1. C, sheet: LAK (remark: doubtful) work function 4.21 eV